{"compound": "CaAg2GeO4", "space_group": "#121", "method": "PBEsol", "unit-cell parameter a [angstrom]": 4.945, "c-axis length [angstrom]": 9.836, "ρ_calc [g/cm3]": 5.419, "mean distance to the closest neighbouring atom [angstrom]": 1.964, "shortest center-to-vertex distance in the Ge coordination polyhedron [angstrom]": 1.771, "maximum first-shell Ge–neighbour separation r_max [angstrom]": 1.771}
{"compound": "Ge2Si3C3Sn2", "space_group": "#160", "method": "LDA", "unit-cell parameter a [angstrom]": 3.225, "c-axis length [angstrom]": 52.24, "ρ_calc [g/cm3]": 5.326, "mean distance to the closest neighbouring atom [angstrom]": 2.127}
{"compound": "WCrSe4", "space_group": "#187", "method": "rev-vdW-DF2", "unit-cell parameter a [angstrom]": 3.254, "c-axis length [angstrom]": 12.91, "ρ_calc [g/cm3]": 7.738, "mean distance to the closest neighbouring atom [angstrom]": 2.489}
{"compound": "ordered W0.75Mo0.25Se2", "space_group": "#44", "system": "-0.5% isotropic strain within the (001) plane", "method": "PBE+D3(BJ)", "unit-cell parameter a [angstrom]": 3.264, "lattice constant b [angstrom]": 25.41, "c-axis length [angstrom]": 5.690, "ρ_calc [g/cm3]": 9.002, "mean distance to the closest neighbouring atom [angstrom]": 2.531, "shortest center-to-vertex distance in the Se coordination polyhedron [angstrom]": 2.526}
{"compound": "Pt2PdNiSi4", "space_group": "#6", "system": "under 4 GPa", "method": "PBE", "unit-cell parameter a [angstrom]": 5.491, "lattice constant b [angstrom]": 3.494, "c-axis length [angstrom]": 5.924, "ρ_calc [g/cm3]": 9.754, "mean distance to the closest neighbouring atom [angstrom]": 2.382, "shortest center-to-vertex distance in the Pt coordination polyhedron [angstrom]": 2.366}
{"compound": "diamond (C)", "system": "under 4 GPa", "method": "PBEsol", "unit-cell parameter a [angstrom]": 3.548, "ρ_calc [g/cm3]": 3.572, "mean distance to the closest neighbouring atom [angstrom]": 1.536, "shortest center-to-vertex distance in the C coordination polyhedron [angstrom]": 1.536, "maximum first-shell C–neighbour separation r_max [angstrom]": 1.536, "ΔV/V [%]": -0.873, "expt.": "C (diamond, Fd-3m) at ambient pressure: a = 3.567 Å (natural diamond), density 3.52 g/cm³ (CVD)"}
{"compound": "DyFeCo4", "space_group": "#187", "system": "-1% isotropic strain within the (0001) plane", "method": "PBEsol", "unit-cell parameter a [angstrom]": 4.774, "c-axis length [angstrom]": 3.931, "ρ_calc [g/cm3]": 9.716, "mean distance to the closest neighbouring atom [angstrom]": 2.445, "shortest center-to-vertex distance in the Co coordination polyhedron [angstrom]": 2.372, "maximum first-shell Co–neighbour separation r_max [angstrom]": 2.406}
{"compound": "Zr2CN", "space_group": "#123", "system": "under 8 GPa", "method": "PBEsol", "unit-cell parameter a [angstrom]": 3.231, "c-axis length [angstrom]": 4.566, "ρ_calc [g/cm3]": 7.263, "mean distance to the closest neighbouring atom [angstrom]": 2.283, "average distance from the Zr site to its 6 nearest neighbors [angstrom]": 2.284}